formula  case  functional  remark  result
Si-N bond-breaking reaction in wet etching of silicon nitride (modeled as a SiF₃-N(SiH₃)₂ cluster) by aqueous HF₂⁻ with NH₄⁺  3 extra explicit H2O, [preassociated etchant] = 1 M, associative mechanism  ωB97M-V/SMD//B3LYP-D4  this method missed its lab check  ΔE(IM3, adduct) relative to separated reactants -140.7 kJ/mol; electronic energy of TS4 (Si–N bond cleavage) relative to the separated reactants -114.2 kJ/mol; relative electronic energy of the product complex (separated reactants set to zero) -147.2 kJ/mol
F⁻-induced Ge–Sn bond scission in the GeSn model cluster Ge(OH)₃-SnH₃ in water  3 additional explicit water molecules, 1 M etchant, associative mechanism  ωB97M-V/SMD//B3LYP-D4  this method missed its lab check  electronic energy of the third intermediate relative to the separated reactants (with the bond broken and a new group on the center) 8.2 kJ/mol; ΔEel(TS4, H transfer) vs. separated reactants 41.4 kJ/mol; relative electronic energy of the product complex (separated reactants set to zero) -37.5 kJ/mol